{"formula": "MgO", "sg": "Fm-3m", "case": "Os on Mg's site, net spin 3 μB at charge +3 and 2 μB at charge +2", "xc": "DD-r²SCAN", "mass-weighted displacement ΔQ between the charge states (+3/+2) [amu^½ Å]": 1.07, "largest displacement of an atom between the charge states (+3/+2) [Å]": 0.09}
{"formula": "C", "sg": "Fd-3m", "case": "Fe on C's site, charge +1, spin 1/2, about D2d symmetry, nucleus: C with 4 C at 1.53 to 1.54 Å, 3.91 Å from the atom with the most spin, mean of 8 alike", "xc": "r²SCAN on HSE06 geometries", "remark": "in a test radical the isotropic part was over 25% off the all-electron value", "isotropic ¹³C hyperfine coupling a [MHz]": -1.52, "axial ¹³C hyperfine coupling b (A∥ = a + 2b) [MHz]": -0.20}
{"formula": "gaseous Zr(NCO)4", "case": "name: tetrakis(isocyanato)zirconium", "xc": "G0W0@ωB97X-D3(BJ)//ωB97X-D3(BJ)", "remark": "not checked against measurements", "binding energy of occupied level 1 (counted from the highest, with levels of like energy grouped) [eV]": 11.3, "binding energy of occupied level 2 (counted from the highest, with levels of like energy grouped) [eV]": 11.8, "binding energy of occupied level 3 (counted from the highest, with levels of like energy grouped) [eV]": 12.3, "binding energy of occupied level 4 (counted from the highest, with levels of like energy grouped) [eV]": 16.2, "binding energy of occupied level 5 (counted from the highest, with levels of like energy grouped) [eV]": 16.6, "binding energy of occupied level 6 (counted from the highest, with levels of like energy grouped) [eV]": 16.9}
{"formula": "diffusion of the pair of substitutional Cu and a vacancy on Si sites in bulk tetragonal MoSi2", "xc": "r2SCAN", "remark": "this method missed its lab check", "migration barrier [eV]": 0.59}
{"formula": "GaSb", "sg": "F-43m, No. 216", "case": "(111)[11-2] shear at a constant hydrostatic pressure of 8 GPa, other stress components relaxed, stress and strain relative to the hydrostatic state", "xc": "r2SCAN", "shortest Ga-Sb distance (among the unstrained crystal's neighbours, at the highest stress) [Å]": 2.55, "longest Ga-Sb distance (among the unstrained crystal's neighbours, at the highest stress) [Å]": 2.58}
{"formula": "the reaction Si3H8* → SiH3SiH2SiH2* + H* on Co/Si-terminated CoSi(100) precovered with 1.3 iPr-amd per nm²", "case": "1.56 nm² cell, iPr-amd: N,N'-diisopropylacetamidinate", "xc": "r²SCAN+rVV10//rev-vdW-DF2", "remark": "the same calculation in rev-vdW-DF2 missed its lab check on clean surfaces' barriers; no saddle, as the path falls straight to the products; the slab's lower magnetic state isn't used", "energy of the proposed path's top above the separately adsorbed products [eV]": 0.26, "energy of the proposed path's top relative to the gas-phase reactant [eV]": -3.37}
{"formula": "TS2 structure on the Si–O cleavage pathway of Si(OSiH3)2(OCH3)-OSiH3 (a molecular model of SiO2) reacting with H3PO4 in water", "case": "3 further explicit waters, etchant at 1 mol/L, associative path; at this point: H transfer", "xc": "B3LYP-D4/C-PCM", "Si-O distance (bond to the leaving group) [Å]": 1.657, "magnitude of the imaginary frequency [cm-1]": 449}
{"formula": "single H atom bound to the Al/Co-terminated CoAl(110) slab already bearing 7.7 Cl adatoms per nm²", "case": "surface cell area 0.91 nm²", "xc": "rev-vdW-DF2", "remark": "this method missed its lab check on clean surfaces", "formation energy (against H2(g)) [eV]": -0.50, "change in adsorption energy from the clean surface (positive if weaker) [eV]": 0.24}